| Crystal | Space group | System | Functional | Remark | Result |
|---|---|---|---|---|---|
| La2GeBr2 | P-3m1 | Sn replacing Ge, 1 in 7 | r2SCAN+D3(BJ) | - | theoretical largest eigenvalue gap in the neighborhood of the Fermi level 0.542 eV; theoretical E_gap (HOMO-LUMO) 0.542 eV |
| Ga2MnO4 | I-4 | - | r2SCAN | - | unit-cell edge length a 4.730 Å; unit-cell parameter c 8.441 Å |
| Pd2Mo | R-3m | (10-11) facet, 11.9 Å film | PBEsol | - | electron work function 4.92 eV |
| CuSrBaGe | R3m | (11-20) facet, 10.8 Å film | HSE06 | - | electron work function 2.69 eV |
| SiBiTe3 | - | Sn replacing Bi in a sheet, 1 in 6 | HSE06 | - | valence band maximum below the vacuum level 5.14 eV |
| Al5NiHf | P4/mmm | Ti replacing Hf, 1 in 4 | r2SCAN | - | unit-cell edge length a 4.085 Å; unit-cell parameter c 6.605 Å; mean distance between the dopant and its 12 nearest neighbours 2.837 Å; atomic volume change ΔΩ/Ω0 -1.049 % |
| berndtite (SnS2) | P-3m1 | Ag replacing Sn, 1 in 9 | r2SCAN+rVV10 | - | substitution energy 3.01 eV |
| InAgAu | - | (001) thin film, about 9 Å thick, with Sn for the outermost Au | r2SCAN | doubtful | average DOS within approximately ±0.2 eV of the Fermi level 0.309 states/eV per atom |